Simulation summary

compound; space group; case; theory; remark; orientationally averaged specific residual resistivity (dilute limit) [μΩ cm per at.%]
Al3Ti; I4/mmm; interstitial N next to a vacancy of Al, vacancy on the 4d Al site, D022 structure; RPBE + defect scattering theory; not checked against measurements; 25.2